DFT results

compound & space group & system & theory & remark & result \\
\hline
bixbyite indium oxide & Ia-3 & Cl substituting for O, 1E20 defects/cc, defect charge +1, free-carrier scattering off & r2SCAN + T-matrix and Boltzmann transport & this method missed its lab check on dopants that give free carriers & lattice thermal conductivity κL at room temperature in the mass-only approximation for defect scattering 13.4 W/mK \\
monoclinic (P21/c) ZrO2 with Sr on 3.12% of the cation sites and compensating vacancies on 1.56% of the O sites & - & clamped to the polar phase's (001) plane at -1% biaxial strain, in its own lowest orientation, one quasi-random Zr31SrO63 cell & DFT (PBEsol) & not checked against measurements & relative energy with respect to the ferroelectric Pca2_1 film -30.3 meV per formula unit \\
low-density a-InGaZnO4 (ρ = 4.75 g/cm³) & - & In atom (bonded to 5 O; 2.65 Å from the defect) at an O vacancy holding two H (charge 0; as two H on metals; the missing O was bonded to 1 Ga and 2 Zn; nearest metals Ga at 1.8 Å, Zn at 2.0 Å, Zn at 2.8 Å, In at 2.9 Å and Ga at 3.7 Å) & HSE06 on r2SCAN geometries & such values missed their lab check, which had only other elements; a learned potential made the glass & nuclear quadrupole interaction constant C_Q(¹¹⁵In) -161 MHz \\
clean β-Si3N4(0001) slab & - & band of the C-H stretch of CH3 bonded to N (the 2nd highest in wavenumber of 3 such; one mode per cell) at the reacting site after the step Hf(NEtMe)4 → Hf(NEtMe)3* + NEtMe*, 1.5 nm² supercell & DFT (PBEsol) & such values missed their lab check in r2SCAN+rVV10; the product may have lower forms & harmonic vibrational wavenumber ν̃ 2839 1/cm \\
4H-silicon carbide & - & Mo interstitial defect, total magnetic moment 3 μB for q = +3 and 2 μB for q = +2 & HSE06 hybrid DFT & the spin is unsure; such barriers missed their lab check, and real ones can be far lower & classical thermal barrier for hole capture from the 1D configuration-coordinate model, starting charge state +2 0.00 eV; non-radiative hole-capture barrier by Marcus theory, starting from charge state +2 0.00 eV \\
LaPt4Ge12 & Im-3 & r2SCAN-optimized geometry & r2SCAN + Boltzmann transport with a constant mean free path & not checked against measurements & transverse orbital magnetoresistance ratio averaged over three axes for field times mean free path of 100 T nm 6.0 %; transverse orbital magnetoresistance ratio averaged over three axes for field times mean free path of 1000 T nm 120 %; three-axis-averaged longitudinal orbital magnetoresistance at Bλ = 100 T·nm 3.2 %; three-axis-averaged longitudinal orbital magnetoresistance at Bλ = 1000 T·nm 41 % \\
clean Ru(0001) & - & reaction Hf(OtBu)4 → C16H35HfO4* + H* (by C-H scission; Hf(OtBu)4 = tetrakis(tert-butoxo)hafnium) at a full inhibitor layer of 3-hexyne (bound by hexyne → C6H9* + ½ H2; 3.2 per nm²), 1.57 nm² surface unit cell & optB88-vdW//r2SCAN+rVV10 & not checked against measurements; an unconfirmed saddle; the inhibitors move aside, over an unknown barrier & ETS relative to the separated reactants 1.28 eV; activation barrier relative to the adsorbed state 2.59 eV; shift of the transition-state energy by the inhibitor, inhibited less uninhibited surface, each at its best site 3.00 eV \\
gaseous Ga(NEt2)2⁻ & - & singlet, anion of: bis(diethylamido)gallium & ωB97X-D3(BJ) & - & zero-point energy 7.512 eV \\
gaseous SiHEt3 & - & name: triethylsilane & B2GP-PLYP-D3(BJ)//ωB97X-D3(BJ) & not checked against measurements & ionization energy without geometry relaxation 9.83 eV; adiabatic ionisation energy 8.90 eV \\
free pair of neutral neon and rubidium atoms & - & classical trajectories on the repulsive branch of the lowest potential curve found, at the stated c.m. energy & scalar-relativistic MP2 & not checked against measurements & MTCS at 100 eV 3.13 Å²; MTCS at 300 eV 1.78 Å²; MTCS at 1000 eV 0.871 Å²; MTCS at 3000 eV 0.390 Å² \\
2H-MoSe2 & P63/mmc & Ru on Mo's site, in the growth that favours it most, with chemical potentials relative to the elements of -1.64 eV for Ru and -2.27 eV for Mo & r2SCAN+rVV10 with HSE06 band edges & the defect may not keep this charge in a larger cell; not checked against measurements & energy of formation for net charge -2 with the electron chemical potential at the VBM 4.78 eV \\
reaction WH(Cp)* → WH* + (Cp)* on W(110) & - & - & harmonic transition-state theory on RPBE//rev-vdW-DF2 & - & 200 °C forward rate constant, log10(k/s⁻¹) 1.2; 300 °C forward rate constant, log10(k/s⁻¹) 3.1; 400 °C forward rate constant, log10(k/s⁻¹) 4.4; log10(k_rev/s⁻¹) at 300 °C, per site at unit coverages 10.7 \\
Gd-doped wurtzite Al0.67Sc0.33N with Gd on 16.7% of cation sites & - & zero stress, single Al24Sc16Gd8N48 SQS, homogeneous polarization switching via the nonpolar h-BN-like phase & HSE06 on r2SCAN+rVV10 geometries & not checked against measurements & switching barrier Eb 110.0 meV per formula unit \\
Mo(110)/m-HfO2(010)/Mo(110) stack with 5.6 extra O atoms per nm² & - & O atom (bonded to 4 Hf at 2.12 to 2.40 Å; 2.2 Å from the defect's centre; 4.0 Å into the monoclinic HfO2(010) from the electrode's outer plane) at an O vacancy (1.9 Å into the monoclinic HfO2(010) from the electrode's outer plane) in a stack & PBEsol ΔSCF on r2SCAN geometries & atoms' shifts narrowly missed their lab check; one small model of the interface; the shift's zero is unsure by a few tenths of an eV & O 1s binding energy shift referenced to the average in defect-free monoclinic HfO2(010) at 3–5.5 Å from the metal 0.25 eV; O 1s binding-energy shift excluding final-state screening, referenced to the average 3 to 5.5 Å from the metal in monoclinic HfO2(010) without the defect 0.39 eV; total minus initial-state O 1s binding-energy shift, both referenced to the average 3–5.5 Å from the metal in monoclinic HfO2(010) without the defect -0.14 eV \\
dissociation of adsorbed AlHI2 into adsorbed AlI2 and H on the Al/Ni-terminated NiAl(110) surface & - & - & RPBE//rev-vdW-DF2 & - & Ea from the adsorbed reactant 0.06 eV; transition-state energy relative to the gas-phase reactant -1.20 eV \\
rhodium & Fm-3m & Al at a substitutional site & r2SCAN + defect scattering theory & - & dilute-limit defect resistivity per at.% 3.14 μΩ cm per at.% \\
NiSi(010) (clean surface, Pnma indexing, b = shortest axis) & - & surface Si atom (bonded to 4 Ni and Si, and to O of the adsorbate; level with the adsorbate-free surface's top heavy atom) beside intact adsorbed MoOCl4, adsorption density 0.89 nm⁻² & PBEsol ΔSCF on r2SCAN+rVV10 geometries & its lab check passed, but had no case like this; the thin slab distorts; the surface is metastable, as it has a lower form; at best metastable, as a reacted form is lower & EB(Si 2p3/2) (EF = 0, calibrated to one experimental line) 99.94 eV; ΔBE(Si 2p3/2) vs. the substrate peak 0.18 eV \\
rutile-phase TiO2 & - & C2/m film in (111) orientation, strained -1% along both in-plane directions & r2SCAN+rVV10 & not checked against measurements & calculated electronic band gap 2.2 eV \\
a 6-atom Pt cluster on bare cubic TaN(100), distorted & - & unreacted with the surface & r2SCAN+rVV10 & this method missed its lab check; the thin slab's layers came apart, and that gain counts as binding; the program warned about an electronic state; the slab's magnetism may be an artefact; a soft, vacancy-free slab, unlike the real crystal & energy of the heaped or upright form less the flat-lying form 1.12 eV \\
V_O near the a-HfO2/a-InGa3Zn2O8 interface & - & in the amorphous InGa3Zn2O8, 2.5 Å away from interface 1 & HISS & one site in one model; the glass itself may hold the carrier; includes a wider rearrangement of the stack; a lower structure may be missing; the same calculation in HSE06 missed its lab check & Fermi level above the amorphous InGa3Zn2O8 VBM at which charge states +2 and 0 have equal formation energy 3.41 eV \\
gaseous SiHBr⁺ & - & doublet, cation of: bromosilylene & ωB97X-D3(BJ) & - & stockholder (Hirshfeld) charge on Si 0.72 e; stockholder (Hirshfeld) charge on H 0.05 e; stockholder (Hirshfeld) charge on Br 0.23 e; Hirshfeld spin density on Si 0.70; Hirshfeld spin density on H 0.14; Hirshfeld spin density on Br 0.16 \\
alpha-quartz silica & - & C–H defect pair (C_Si–H_i), charge 0, spin 1/2, about C1 symmetry, nucleus: Si with 4 O at 1.60 to 1.61 Å, 2.93 Å from the atom with the most spin & DD-PBE0 on HSE06 geometries & this charge is never the stable one; the isotropic part lacks core polarization & A_iso(²⁹Si) -12.0 MHz; ²⁹Si anisotropic hyperfine parameter b (with A∥ = a + 2b) -2.14 MHz \\
addition of H2O to [Ge(C2H3O2)(OH)4]⁻ with loss of H⁺ to form [Ge(C2H3O2)(OH)5]²⁻ in aqueous media & - & ligand, in any protonation state: acetate & DLPNO-CCSD(T)/CBS//B3LYP-D4 plus ωB97M-V/SMD solvation with no outer waters and a literature proton hydration energy & the same calculation in ωB97M-V/SMD missed its lab check; the method's mean absolute error on like measurements is 4.4 log units & pKa value at 25 °C 22.2 \\
gas-phase dissociation GeH3Et → GeH3 + C2H5 & - & - & r2SCAN-D4//ωB97X-D3(BJ) & not checked against measurements & bond dissociation energy (BDE) at 0 K 2.88 eV \\
hydroxylated α-Al2O3(0001), with 15.3 bridging OH per nm² & - & band of the Si-O stretch of O bonded to two Al and Si (mixed with the skeletal bend at Si bonded to two C, N and O; one mode per cell) at the reacting site after the step O-H* + SiMe2(NMe2)2 → O-SiMe2(NMe2)* + HNMe2, 1.4 nm² cell & DFT (PBEsol) & not checked against measurements; the product may have lower forms & surface-normal component of the infrared intensity per cell 160 km/mol \\
ZnO (hexagonal, P63mc) with 2.78% Nb occupancy on the Zn site (1.2×10²¹ cm⁻³) & - & periodic array of neutral dopants, at the undoped r2SCAN lattice, site symmetry m, no spin-orbit coupling & r2SCAN meta-GGA & the same calculation in HSE06 missed its lab check; another form is close in energy, and other methods may prefer it; dopant states pin the Fermi level, so the carrier count is an estimate & calculated bandgap shift upon doping, measured between the host-like band edges 0.003 eV \\
free pair of neutral silver and iodine atoms & - & classical trajectories on the repulsive branch of the lowest potential curve found, at the stated c.m. energy & scalar-relativistic MP2 & not checked against measurements; less sure, as one determinant describes the pair poorly & MTCS at 300 eV 3.56 Å² \\
Nb_Zr in free-standing monolayer 1T-ZrSe2 & - & - & HSE06 hybrid DFT & - & stable charge state at midgap Fermi level 0.00 e; maximum stable defect charge q_max 1 e; most negative stable charge state -1 e \\
gas-phase reaction AlF(NH2)⁻ → Al(NH2) + F⁻ & - & - & ωB97M-V//ωB97X-D3(BJ) & not checked against measurements & 0 K dissociation energy 2.93 eV \\
monoclinic P21/c phase of ZrO2 with 12.5% substitutional V on the cation sublattice, compensated by vacancies on 3.12% of the same sublattice & - & zero external stress, random alloy modelled by one Zr27V4O64 SQS & DFT (PBEsol) & not checked against measurements & one third of the trace of the optical dielectric tensor 5.55 \\
asymmetric 48.6° grain boundary (2 -5 0)/(-14 -1 8) (Σ87) in L12 Al3Sc & - & - & LAK + Landauer transport & the same calculation in r2SCAN missed its lab check on pure metals' clean boundaries & specific resistance 1.91 fΩ m²; average electron reflection coefficient 52.3 %; area-normalised Landauer conductance, G/A 0.2744 ×10¹⁵ S/m² \\
m-ZrO2(-111) hydroxylated with 4.5 bridging OH nm⁻² & - & tricarbonyl(trimethylenemethane)ruthenium adsorbed on a full inhibitor layer of 3-hexyne (bound by hexyne + H* → C6H11*; 3.0 per nm²), less one molecule per cell,, 1.33 nm² surface unit cell & transition-state theory on r2SCAN+rVV10 & not checked against measurements; the reference layer relaxed to a lower form; with estimated vibrations & Arrhenius activation energy of molecular desorption at 250 °C 0.64 eV; base-10 logarithm of the Arrhenius A factor for non-dissociative desorption in s⁻¹ at 250 °C 18.5; lg(k_des/s⁻¹), molecular desorption, T = 150 °C 10.9; lg(k_des/s⁻¹), molecular desorption, T = 250 °C 12.3 \\